First-principles data

| compound | method | distance to the nearest Rh atom (at its lowest site) [Å] | height above the clean surface's outermost atom (at its lowest site) [Å] | Bader charge (at its lowest site) [e] | magnitude of its Hirshfeld spin moment (at its lowest site) [μB] | energy in the hcp hollow less that in the fcc hollow [eV] |
|---|---|---|---|---|---|---|
| individual Ta adatom on Rh(111) at +1.5% (tensile) in-plane biaxial strain | GGA-PBEsol | 2.33 | 1.68 | 1.04 | 0.00 | -0.252 |